When a sheet of Fe3GeTe2 [P63/mmc] (2 layers) is calculated with rVV10, the work function is 4.4 eV. When a (10-10) film of Y3PSe2 (about 14 Å thick ({211} on the underlying cubic axes)) is calculated with MS-B86bl, the density of states within about 0.2 eV of the Fermi level is 0.387 states/eV per atom. When a (100) slab of Rh2InSn [I4/mmm] (6.5-Å-thick slab) is calculated with WC, the surface energy is 1.2 J/m². When a substitutional silver impurity at the aluminum site in rhombohedral BiAlO3 (site fraction 1/8) is calculated with HSE06, the substitution energy is 10.2 eV. When BiSbSe4 [P-1] is calculated with r2SCANh, the calculated band gap is 1.3 eV. We ran PBEsol on a (010) slab of GaO [Immm] (7.9-Å-thick slab) and found that its surface energy is 0.5 J/m². We ran TPSS on Sn5Ge7 [P2] and found that its density of states within about 0.4 eV of the Fermi level is 0.085 states/eV per atom. When a neutral Y vacancy (6-fold site) in Y4Ir4Ga [C2/m] (27-atom cell, from the pure elements) is calculated with PBEsol, the formation energy is 4.1 eV.